When the mean line of the regular N atoms inside the GaN in a stack of Si3N4 on GaN(1-100) is calculated with PBEsol on HSE06 geometries (remark: one small model of the interface), the spread (standard deviation) of initial-state 1s core-level shifts among nitrogen atoms is 0.06 eV. We ran PBEsol on r²SCAN geometries on the mean line of the regular N atoms inside the electrode in a stack of monoclinic ZrO2(010) slab contacted on both sides by TiN(001), with a surplus of 5.5 O atoms nm⁻² (remark: one small model of the interface) and found that its spread (standard deviation) of initial-state 1s core-level shifts among nitrogen atoms is 0.03 eV. We ran PBEsol on HSE06 geometries on the mean line of the regular N atoms inside the GaN in a stack of SiO2 on the polar faces of GaN (remark: one small model of the interface) and found that its spread (standard deviation) of initial-state 1s core-level shifts among nitrogen atoms is 0.08 eV. When the mean line of the regular N atoms inside the GaN in a stack of fully strained Al0.5Ga0.5N on (0001) GaN is calculated with PBEsol on HSE06 geometries (remark: one small model of the interface; the alloy is an ordered stand-in), the spread (standard deviation) of initial-state 1s core-level shifts among nitrogen atoms is 0.04 eV.